DFT results

the asymmetric 43.2° grain boundary (5 -8 4)/(-10 -2 1) (Σ35) in fluorite AuAl2 was studied in PBEsol with spin–orbit coupling + Landauer transport (remark: the same calculation in r2SCAN missed its lab check on pure metals' clean boundaries; may not be converged), where its specific resistance equals 1.30 fΩ m², its mean electron reflection probability (incident from the (5 -8 4) grain) equals 47.6 %, its mean electron reflection probability (incident from the (-10 -2 1) grain) equals 45.9 % and its Landauer conductance per area equals 0.3597 ×10¹⁵ S/m².
Fe interstitial inside the layer of free-standing monolayer 2H-MoS2 was studied in dielectric-dependent range-separated hybrid r2SCAN (remark: the same atoms are lower as another defect; such values missed their lab check), where its transition level above valence band (+2/+1) equals -0.01 eV, its transition level below conduction band (+2/+1) equals 2.76 eV, its transition level relative to the vacuum level (+2/+1) equals -6.67 eV, its transition level above valence band (+1/0) equals 1.48 eV, its transition level below conduction band (+1/0) equals 1.27 eV and its transition level relative to the vacuum level (+1/0) equals -5.18 eV.
A Zn atom (bonded to 4 O; 2.41 Å from the defect) at an O vacancy holding two H (charge +2; as one H on metal and a hydroxyl; the missing O was bonded to 3 In; nearest metals In at 2.1 Å, In at 2.2 Å, In at 2.9 Å, Zn at 3.5 Å and In at 3.6 Å) in a-InZnO (In:Zn = 1:5) was studied in r²SCAN (remark: not checked against measurements; a learned potential made the glass; without the cell's charged background, about 0.2 eV higher per unit of positive charge; with the core hole its sign may differ), where its initial-state Zn 1s binding-energy shift (relative to its element's mean in the defect-free film) equals 0.09 eV and its initial-state Zn 1s binding-energy shift (relative to the same atom without the defect) equals 0.42 eV.
Within r²SCAN, an O atom (of a hydroxyl; neighbours Ga at 1.89 Å (which has 5 O), In at 2.22 Å (6 O); H at 0.995 Å; 0.99 Å from the defect) at interstitial H (charge +1; as a hydroxyl; nearest metals Ga at 2.4 Å, Ga at 2.5 Å, In at 2.6 Å, In at 2.9 Å and In at 3.1 Å) in a-InGaO (In:Ga = 1:2) (remark: such values missed their lab check; a learned potential made the glass; the sign means little, as η is near 1) is found to have a quadrupole coupling C_Q of ¹⁷O of 4.71 MHz and a field-gradient asymmetry η of 0.89.
Within ωB97M-V//ωB97X-D3(BJ), gaseous GeMe3(NEtMe) (name: (ethylmethylamino)trimethylgermane) is found to have a change in the cation's energy on relaxing from the neutral's geometry of -0.53 eV.
The V_Ti–He complex in cubic titanium nitride (TiN) in Fm-3m (He next to 6 N) was studied in r²SCAN (remark: not checked against measurements), where its binding energy of interstitial He to the vacancy (positive if they attract, without zero-point energy) equals 3.94 eV and its binding energy of interstitial He to the vacancy (positive if they attract, with zero-point energy) equals 3.98 eV.
Within r2SCAN+rVV10//rev-vdW-DF2, the reaction AlH3(N(CH3)3)* → AlH3* + N(CH3)3* on Ru(0001) (remark: this method puts whole depositions too far uphill) is found to have a reaction energy (each species adsorbed separately) of 0.62 eV.
Within B2GP-PLYP-D3(BJ)//ωB97X-D3(BJ), the gas-phase dissociative electron attachment e⁻ + Ti(CF3)(OMe)3 → Ti(OMe)3 + CF3⁻ (remark: not checked against measurements) is found to have a thermochemical threshold energy at 0 K of 1.05 eV.
A C_{P} center in cubic ordered InAs0.25P0.75 in P-43m (an ordered alloy) was studied in DD-RSH-CAM + a hydrogenic model with r2SCAN's band mass (remark: this method missed its lab check), where its transition level above valence band (0/-1) equals 0.04 eV and its transition level below conduction band (0/-1) equals 1.14 eV.
Within r²SCAN, the polar Pca2₁ phase of Hf0.5Zr0.5O2 with 6.25 cat.% Sb and compensating vacancies on 1.56% of O sites (stress-free, one quasi-random Hf15Zr15Sb2O63 cell, uniform polarization reversal with the polar and spacer layers swapping roles) (remark: not checked against measurements; another path to the same state is lower) is found to have a switching barrier of 67.8 meV per formula unit.
Within r2SCAN+rVV10, layered hexagonal (held flat) Al0.67Sc0.33N with La on 16.7% of the cation sites (clamped to the wurtzite phase's (0001) plane at -3% biaxial strain, one quasi-random Al24Sc16La8N48 cell) (remark: not checked against measurements) is found to have a lattice constant a of 3.314 Å and a lattice constant c of 5.349 Å.
S on O's site in wurtzite ZnO in P63mc (neutral, 1e20 defects/cm³, averaged over directions) was studied in PBEsol (partly with r2SCAN force constants) + T-matrix and Boltzmann transport (remark: the same calculation in r2SCAN missed its lab check), where its lattice thermal conductivity at 200 K equals 59.5 W/(m K), its lattice thermal conductivity at 400 K equals 27.4 W/(m K) and its lattice thermal conductivity at 600 K equals 17.0 W/(m K).